DFT results

DFT (r2SCAN) run on BKMgO3 in P213 finished: enthalpy of formation = -2.63 eV/atom